DFT results

low-density amorphous InGaZnO$_4$ (5.24 g/cm³), Ga atom (bonded to 4 O; 3.65 Å from the defect) at interstitial H (charge -1; as H on metal; nearest metals Zn at 1.7 Å, Zn at 1.8 Å, Zn at 2.9 Å, In at 3.0 Å and Ga at 3.6 Å) by r²SCAN (remark: not checked against measurements; a learned potential made the glass; usually not the lowest form at this charge; includes a lasting rearrangement of the glass; without the cell's charged background, about 0.2 eV higher per unit of positive charge; with the core hole its sign may differ) => Ga 1s XPS binding energy shift (initial-state approximation) referenced to the mean of all Ga sites in the defect-free film -0.11 eV, Ga 1s binding energy shift in the initial-state approximation, relative to the same atom without the defect -0.07 eV